formula & system & functional & result \\
\hline
gaseous GeCl2(CO) & name: carbonyldichlorogermanium & ωB97X-D3(BJ) & center–ligand internuclear distance R(Ge–Cl) 2.193 Å; interatomic distance d(Ge-C) 2.727 Å; ∠C–Ge–Cl 85 °; Cl-Ge-Cl bond angle 99 ° \\
gaseous GeCl(NH2)2⁻ & singlet, anion of: diamidochlorogermanium & ωB97X-D3(BJ) & interatomic distance d(Ge-Cl) 2.469 Å; center–ligand internuclear distance R(Ge–N) 1.905 Å; ∠Cl–Ge–N 96 °; N-Ge-N bond angle 95 ° \\
the second transition state in the aqueous cleavage of the Ge-Cl bond of Ge(OH)3-Cl by H3PO4 & 3 further explicit waters, etchant at 1 mol/L, associative path; at this point: H transfer & B3LYP-D4/C-PCM & Ge–Cl_LG distance (LG: leaving group) 2.398 Å; abs(ν_imag) 477 cm^-1 \\
gaseous GeCl3(OSiH3) & name: trichloro(siloxy)germane & ωB97X-D3(BJ) & center–ligand internuclear distance R(Ge–Cl) 2.112 Å; interatomic distance d(Ge-O) 1.732 Å; smallest Cl–Ge–Cl bond angle 109 °; largest Cl–Ge–Cl bond angle 110 °; smallest Cl–Ge–O bond angle 109 °; largest ∠Cl–Ge–O 110 ° \\